Computed values

[DFT (r2SCAN)] P-4m2 phase of Si₃Ge with vanadium substituted for 2.08% of its silicon atoms (7.5×10²⁰ dopants per cm³), ordered alloy, periodic array of neutral dopants, site beside 2 Si and 2 Ge, at the undoped r2SCAN lattice, lowest competing form, site symmetry m (remark: not checked against measurements): relative energy with respect to the preferred configuration with site symmetry mm2 = 0.03 eV, mean bond distance between the vanadium atom and its first neighbours = 2.445 Å, shortest V nearest-neighbor distance = 2.440 Å, longest first-neighbour distance around the vanadium atom = 2.451 Å, magnitude of the V off-centring from the lattice site = 0.02 Å, total magnetic moment per dopant = 1.07 Bohr magnetons